Crystal; System; Method; Remark; Result
atomic oxygen incorporated interstitially just below the (0001)-oriented Ru surface; 1.7 O/nm², most stable site at depth ≤ 2.15 Å; BEEF-vdW on rescaled rev-vdW-DF2 geometries; the same calculation in rev-vdW-DF2 missed its lab check on pure metals; "ΔE_abs of O vs. gas-phase H₂O − H₂ (negative = exothermic) 3.08 eV; energy referenced to oxygen adsorbed on the surface 3.53 eV"
subsurface N (interstitial) at stepped Ir(211); 1.4 N/nm², most stable site at depth ≤ 2.15 Å; BEEF-vdW on rescaled rev-vdW-DF2 geometries; the same calculation in rev-vdW-DF2 missed its lab check on pure metals; "absorption energy of N relative to NH₃(g) − 3/2 H₂(g) (negative = exothermic) 2.53 eV; energy referenced to nitrogen adsorbed on the surface 2.19 eV"
subsurface interstitial Cl under the Cu(111) surface; 2.0 Cl atoms/nm², most stable site 2.15 to 4.3 Å deep; BEEF-vdW on rescaled rev-vdW-DF2 geometries; "the same calculation in rev-vdW-DF2 missed its lab check on pure metals; a whole plane shifted sideways, so it may depend on the slab's size; metastable, as a structure with a displaced host atom lies lower"; "chlorine incorporation energy for μ_Cl = E(HCl) − ½ E(H₂) (gas-phase references, negative if exothermic) 3.46 eV; energy referenced to chlorine adsorbed on the surface 4.45 eV"
atomic hydrogen incorporated interstitially just below the (111)-oriented Pt surface; 2.1 H/nm², most stable site at depth ≤ 2.15 Å; BEEF-vdW on rescaled rev-vdW-DF2 geometries; the same calculation in rev-vdW-DF2 missed its lab check on pure metals; "reaction energy ΔE for 1/2 H₂(g) → absorbed H (ΔE < 0 exothermic) 0.47 eV; energy referenced to hydrogen adsorbed on the surface 0.78 eV"
N absorbed interstitially just beneath the Al₃Sc(111) surface with Al/Sc termination; 1.1 N/nm², most stable site at depth ≤ 2.15 Å; r2SCAN+rVV10 on rescaled rev-vdW-DF2 geometries; the same calculation in rev-vdW-DF2 missed its lab check on pure metals; "absorption energy of N relative to NH₃(g) − 3/2 H₂(g) (negative = exothermic) -0.39 eV; energy referenced to nitrogen adsorbed on the surface -0.03 eV"
S absorbed interstitially just beneath the IrAl(110) surface with Al/Ir termination; S in its lowest-energy position at 2.15–4.3 Å depth, 2.0 atoms nm⁻²; BEEF-vdW on rescaled rev-vdW-DF2 geometries; "the same calculation in rev-vdW-DF2 missed its lab check on pure metals; a whole plane shifted sideways, so it may depend on the slab's size"; "ΔE_abs of S vs. gas-phase H₂S − H₂ (negative = exothermic) 5.40 eV; energy referenced to sulfur adsorbed on the surface 6.79 eV"
atomic nitrogen incorporated interstitially just below the (110)-oriented Mo surface; N in its lowest-energy position at 2.15–4.3 Å depth, 1.8 atoms nm⁻²; r2SCAN+rVV10 on rescaled rev-vdW-DF2 geometries; the same calculation in rev-vdW-DF2 missed its lab check on pure metals; "absorption energy of N relative to NH₃(g) − 3/2 H₂(g) (negative = exothermic) 1.28 eV; energy referenced to nitrogen adsorbed on the surface 2.25 eV"
atomic oxygen incorporated interstitially just below the (110)-oriented W surface; O in its lowest-energy position at 2.15–4.3 Å depth, 1.8 atoms nm⁻²; rev-vdW-DF2; this method missed its lab check on pure metals; "ΔE_abs of O vs. gas-phase H₂O − H₂ (negative = exothermic) 2.83 eV; energy referenced to oxygen adsorbed on the surface 4.78 eV"
subsurface interstitial C under the Si-terminated NiSi2(111) surface; 2.0 C atoms/nm², most stable site up to 2.58 Å deep; RPBE on rescaled rev-vdW-DF2 geometries; the same calculation in rev-vdW-DF2 missed its lab check on pure metals; "carbon absorption energy from CH₄ gas with release of 2 H₂ to the gas phase (positive = endothermic) 4.13 eV; energy referenced to carbon adsorbed on the surface 0.49 eV"
H absorbed interstitially just beneath the CoSi(100) surface with Co/Si termination; 1.3 H/nm², most stable site at depth ≤ 2.15 Å; RPBE on rescaled rev-vdW-DF2 geometries; "the same calculation in rev-vdW-DF2 missed its lab check on pure metals; the clean slab may be magnetic"; reaction energy ΔE for 1/2 H₂(g) → absorbed H (ΔE < 0 exothermic) 0.75 eV
atomic sulfur incorporated interstitially just below the (111)-oriented Al surface; S in its lowest-energy position at 2.15–4.3 Å depth, 2.0 atoms nm⁻²; RPBE on rescaled rev-vdW-DF2 geometries; "the same calculation in rev-vdW-DF2 missed its lab check on pure metals; a host atom moved far off its site"; "ΔE_abs of S vs. gas-phase H₂S − H₂ (negative = exothermic) 1.73 eV; energy referenced to sulfur adsorbed on the surface 3.18 eV"
atomic carbon incorporated interstitially just below the (110)-oriented Rh surface; 1.6 C/nm², most stable site at depth ≤ 2.15 Å; rev-vdW-DF2; this method missed its lab check on pure metals; "carbon absorption energy from CH₄ gas with release of 2 H₂ to the gas phase (positive = endothermic) 1.72 eV; energy referenced to carbon adsorbed on the surface 0.60 eV"
interstitial H in the subsurface of Al-terminated RuAl(100); 1.4 H/nm², most stable site at depth ≤ 2.15 Å; rev-vdW-DF2; "this method missed its lab check on pure metals; has an imaginary mode, so a lower structure may lie near"; "reaction energy ΔE for 1/2 H₂(g) → absorbed H (ΔE < 0 exothermic) 0.46 eV; energy referenced to hydrogen adsorbed on the surface 0.72 eV"
subsurface interstitial N under the Si-terminated tetragonal MoSi2(112) surface; 1.2 N atoms/nm², most stable site 2.15 to 4.3 Å deep; RPBE on rescaled rev-vdW-DF2 geometries; the same calculation in rev-vdW-DF2 missed its lab check on pure metals; "absorption energy of N relative to NH₃(g) − 3/2 H₂(g) (negative = exothermic) 3.22 eV; energy referenced to nitrogen adsorbed on the surface 2.93 eV"
subsurface interstitial C under the Al/Co-terminated CoAl(110) surface; 1.5 C atoms/nm², most stable site up to 2.15 Å deep; r2SCAN+rVV10 on rescaled rev-vdW-DF2 geometries; "the same calculation in rev-vdW-DF2 missed its lab check on pure metals; the slab may have a lower magnetic state"; "carbon absorption energy from CH₄ gas with release of 2 H₂ to the gas phase (positive = endothermic) 2.66 eV; energy referenced to carbon adsorbed on the surface 0.90 eV"
subsurface interstitial O under the Pd(111) surface; 1.7 O atoms/nm², most stable site 2.15 to 4.3 Å deep; rev-vdW-DF2; this method missed its lab check on pure metals; "ΔE_abs of O vs. gas-phase H₂O − H₂ (negative = exothermic) 2.99 eV; energy referenced to oxygen adsorbed on the surface 2.08 eV"